Relaxed structures from a DFT study of cleavage through a sheet of Al on Ga sites in the (10-10) plane of GaN (P63mc); wurtzite structure, 1.51 Al per nm² or 1 per 4 primitive cells of the plane, neutral cell, cut between atomic planes 1.84 Å apart, with Ga and N outermost on both sides

They can include metastable forms, forms that only their symmetry keeps from distorting, and reference structures, such as a clean host or a free molecule. Many lattices were held, and may come from another functional. Learned potentials proposed many of the starting structures, and made any amorphous part.

A slab (8 Ga and 8 N atoms), relaxed in r2SCAN with the first 4 atoms held:
16
Lattice="3.1874 0 0 0 5.1918 0 0 0 21.7" pbc="T T F"
N 0 0.64 9.93
Ga 0 2.595 9.93
N 0 3.235 11.771
Ga 0 5.191 11.771
N 0 3.23 6.281
Ga 0 5.027 6.522
Ga 1.594 2.609 7.078
N 1.594 0.657 7.153
N 1.594 3.22 9.021
Ga 1.594 5.163 9.055
Ga 1.594 2.567 12.646
N 1.594 0.624 12.68
N 1.594 3.253 14.548
Ga 1.594 0.013 14.623
Ga 0 2.431 15.179
N 0 0.635 15.42

A slab (32 Ga and 32 N atoms), relaxed in r2SCAN with the first 16 atoms held:
64
Lattice="6.3748 -5.1918 0 6.3748 5.1918 0 0 0 21.7" pbc="T T F"
N 6.375 -4.552 9.93
Ga 3.187 -2.597 9.93
Ga 6.375 -2.597 9.93
N 3.187 0.64 9.93
N 6.375 0.64 9.93
N 9.562 0.64 9.93
Ga 3.187 2.595 9.93
Ga 6.375 2.595 9.93
N 3.187 -1.956 11.771
N 6.375 -1.956 11.771
N 9.562 -1.956 11.771
Ga 0 -0.001 11.771
Ga 3.187 -0.001 11.771
Ga 6.375 -0.001 11.771
Ga 9.562 -0.001 11.771
N 6.375 3.235 11.771
N 3.187 -1.966 6.28
N 6.375 -1.966 6.28
N 9.562 -1.966 6.28
N 6.375 3.225 6.28
Ga 3.187 -0.17 6.522
Ga 6.375 -0.17 6.522
Ga 9.562 -0.17 6.522
Ga 6.375 5.021 6.522
Ga 4.781 -2.588 7.077
Ga 7.968 -2.588 7.077
Ga 4.781 2.604 7.077
Ga 7.968 2.604 7.077
N 1.594 0.653 7.152
N 4.781 0.653 7.152
N 7.968 0.653 7.152
N 11.156 0.653 7.152
N 4.781 -1.972 9.021
N 7.968 -1.972 9.021
N 4.781 3.22 9.021
N 7.968 3.22 9.021
Ga 1.594 -0.026 9.055
Ga 4.781 -0.026 9.055
Ga 7.968 -0.026 9.055
Ga 11.156 -0.026 9.055
Ga 4.781 -2.622 12.646
Ga 7.968 -2.622 12.646
Ga 4.781 2.57 12.646
Ga 7.968 2.57 12.646
N 1.594 0.624 12.68
N 4.781 0.624 12.68
N 7.968 0.624 12.68
N 11.156 0.624 12.68
N 4.781 -1.943 14.549
N 7.968 -1.943 14.549
N 4.781 3.249 14.549
N 7.968 3.249 14.549
Ga 1.594 0.008 14.624
Ga 4.781 0.008 14.624
Ga 7.968 0.008 14.624
Ga 11.156 0.008 14.624
Ga 6.375 -2.766 15.179
Ga 3.187 2.426 15.179
Ga 6.375 2.426 15.179
Ga 9.562 2.426 15.179
N 6.375 -4.562 15.421
N 3.187 0.629 15.421
N 6.375 0.629 15.421
N 9.562 0.629 15.421

A slab (1 Al, 31 Ga and 32 N atoms), relaxed in r2SCAN with the first 16 atoms held:
64
Lattice="6.3748 -5.1918 0 6.3748 5.1918 0 0 0 21.7" pbc="T T F"
N 6.375 -4.552 9.93
Ga 3.187 -2.597 9.93
Ga 6.375 -2.597 9.93
N 3.187 0.64 9.93
N 6.375 0.64 9.93
N 9.562 0.64 9.93
Ga 3.187 2.595 9.93
Ga 6.375 2.595 9.93
N 3.187 -1.956 11.771
N 6.375 -1.956 11.771
N 9.562 -1.956 11.771
Ga 0 -0.001 11.771
Ga 3.187 -0.001 11.771
Ga 6.375 -0.001 11.771
Ga 9.562 -0.001 11.771
N 6.375 3.235 11.771
N 3.187 -1.968 6.28
N 6.375 -1.968 6.28
N 9.562 -1.968 6.28
N 6.375 3.224 6.28
Ga 3.187 -0.172 6.523
Ga 6.375 -0.172 6.523
Ga 9.562 -0.172 6.523
Ga 6.375 5.019 6.523
Ga 4.781 -2.589 7.078
Ga 7.968 -2.589 7.078
Ga 4.781 2.603 7.078
Ga 7.968 2.603 7.078
N 1.594 0.651 7.152
N 4.781 0.652 7.152
N 7.968 0.652 7.152
N 11.156 0.651 7.152
N 4.781 -1.972 9.021
N 7.968 -1.972 9.021
N 4.781 3.22 9.021
N 7.968 3.22 9.021
Ga 1.594 -0.026 9.056
Ga 4.781 -0.026 9.056
Ga 7.969 -0.026 9.056
Ga 11.156 -0.026 9.056
Ga 4.78 -2.625 12.644
Ga 7.969 -2.625 12.644
N 1.595 0.623 12.675
N 4.781 0.626 12.68
N 7.968 0.626 12.68
N 11.155 0.623 12.675
Ga 4.782 2.574 12.65
Ga 7.968 2.574 12.65
N 4.811 -1.953 14.559
N 7.939 -1.953 14.559
Ga 1.579 0.021 14.628
Ga 4.778 0.006 14.616
Ga 7.972 0.006 14.616
Ga 11.17 0.021 14.628
N 4.781 3.255 14.556
N 7.969 3.255 14.556
Al 6.375 -2.734 15.138
Ga 3.178 2.431 15.173
Ga 6.375 2.42 15.18
Ga 9.572 2.431 15.173
N 6.375 -4.481 15.38
N 3.186 0.633 15.411
N 6.375 0.623 15.418
N 9.563 0.633 15.411

A slab (1 Al, 31 Ga and 32 N atoms), relaxed in r2SCAN with the first 16 atoms held:
64
Lattice="6.3748 -5.1918 0 6.3748 5.1918 0 0 0 21.7" pbc="T T F"
N 6.375 -4.552 9.93
Ga 3.188 -2.597 9.93
Ga 6.375 -2.597 9.93
N 3.188 0.64 9.93
N 6.375 0.64 9.93
N 9.562 0.64 9.93
Ga 3.188 2.595 9.93
Ga 6.375 2.595 9.93
N 3.188 -1.956 11.771
N 6.375 -1.956 11.771
N 9.562 -1.956 11.771
Ga 0 -0.001 11.771
Ga 3.188 -0.001 11.771
Ga 6.375 -0.001 11.771
Ga 9.562 -0.001 11.771
N 6.375 3.235 11.771
N 3.187 -1.964 6.281
N 6.376 -1.964 6.281
N 9.562 -1.964 6.281
N 6.375 3.227 6.281
Ga 3.188 -0.168 6.521
Ga 6.375 -0.168 6.521
Ga 9.563 -0.168 6.522
Ga 6.375 5.024 6.522
Ga 4.781 -2.586 7.077
Ga 7.969 -2.586 7.08
Ga 4.781 2.607 7.078
Ga 7.969 2.606 7.08
N 1.594 0.654 7.153
N 4.781 0.655 7.152
N 7.968 0.654 7.153
N 11.156 0.655 7.151
N 4.781 -1.971 9.021
N 7.969 -1.971 9.021
N 4.781 3.221 9.021
N 7.968 3.221 9.021
Ga 1.593 -0.025 9.056
Ga 4.781 -0.026 9.054
Ga 7.969 -0.025 9.056
Ga 11.156 -0.024 9.055
Ga 4.781 -2.622 12.642
Ga 7.969 -2.622 12.645
Ga 4.781 2.564 12.648
Ga 7.968 2.569 12.645
N 1.592 0.625 12.674
N 4.781 0.608 12.706
N 7.971 0.625 12.674
N 11.156 0.626 12.681
N 4.781 -1.897 14.535
N 7.978 -1.944 14.549
N 7.959 3.248 14.549
Ga 1.595 0.01 14.617
Al 4.781 0.005 14.57
Ga 7.968 0.01 14.617
Ga 11.156 0.012 14.626
N 4.781 3.254 14.551
Ga 6.367 -2.745 15.168
Ga 3.193 2.407 15.165
Ga 6.369 2.407 15.165
Ga 9.57 2.447 15.168
N 3.231 0.606 15.346
N 6.332 0.606 15.346
N 6.377 -4.542 15.41
N 9.56 0.65 15.41

A periodic cell of the crystal with a sheet of the guest (1 Al, 31 Ga and 32 N atoms), relaxed in r2SCAN with its height free:
64
Lattice="6.3748 -5.1918 0 6.3748 5.1918 0 0 0 11.027" pbc="T T T"
Ga 6.376 -5.185 0.904
N 3.189 -1.957 0.913
N 6.376 -1.974 0.864
N 9.564 -1.957 0.913
Ga 3.189 -0.001 0.913
Ga 6.376 -0.01 0.906
Ga 9.563 -0.001 0.913
N 6.376 3.242 0.911
Ga 4.789 -2.596 1.822
Ga 7.964 -2.596 1.822
N 1.595 0.64 1.83
N 4.786 0.636 1.828
N 7.966 0.636 1.828
N 11.157 0.64 1.83
Ga 4.783 2.594 1.829
Ga 7.969 2.594 1.829
N 4.785 -1.957 3.664
N 7.967 -1.957 3.664
Ga 1.595 -0.002 3.668
Ga 4.783 -0.001 3.669
Ga 7.97 -0.001 3.669
Ga 11.157 -0.002 3.668
N 4.782 3.234 3.67
N 7.971 3.234 3.67
N 6.376 -4.552 4.587
Ga 3.191 -2.597 4.589
Ga 6.376 -2.596 4.588
N 3.189 0.639 4.589
N 6.376 0.639 4.588
N 9.564 0.639 4.589
Ga 3.186 2.595 4.589
Ga 6.376 2.595 4.588
N 3.194 -1.958 6.432
N 6.376 -1.956 6.427
N 9.559 -1.958 6.432
Ga 0.001 -0.001 6.426
Ga 3.188 -0.001 6.429
Ga 6.376 -0.001 6.427
Ga 9.564 -0.001 6.429
N 6.376 3.235 6.428
N 1.595 0.64 7.346
N 4.783 0.638 7.349
N 7.97 0.638 7.349
N 11.158 0.64 7.346
Ga 4.782 2.596 7.348
Ga 7.971 2.596 7.348
Ga 4.787 -2.596 7.356
Ga 7.965 -2.596 7.356
N 4.824 -1.974 9.209
N 7.929 -1.974 9.209
Ga 1.589 0.008 9.188
Ga 4.785 -0.009 9.186
Ga 7.967 -0.009 9.186
Ga 11.163 0.008 9.188
N 4.78 3.242 9.187
N 7.972 3.242 9.187
N 6.376 -4.497 10.101
Ga 3.196 -2.596 10.1
Al 6.376 -2.592 10.101
Ga 9.556 -2.596 10.1
N 3.192 0.638 10.1
N 6.376 0.644 10.099
N 9.561 0.638 10.1
Ga 6.376 2.596 10.102
